DFT results

Compound & Case & Functional & Remark & Transition level above valence band of GaAs (-1/-2) [eV] & Transition level below conduction band of GaAs (-1/-2) [eV] & Transition level above valence band of amorphous Al2O3 (-1/-2) [eV] & Transition level below conduction band of amorphous Al2O3 (-1/-2) [eV] & Transition level above valence band of GaAs (-2/-3) [eV] & Transition level below conduction band of GaAs (-2/-3) [eV] \\
\hline
an As vacancy near the interface of Al2O3 on As-terminated GaAs(001) & 6.5 Å into the GaAs from interface 1, the upper As-terminated (001) face of GaAs against Al2O3, at a site bonded to 4 Ga & HSE06 hybrid DFT & one site in one model; a metastable level; the defect moves or rebonds away from this site; not converged with the cell's size; this method missed its lab check & 1.08 & 0.16 & 5.02 & 0.42 & 0.55 & 0.70 \\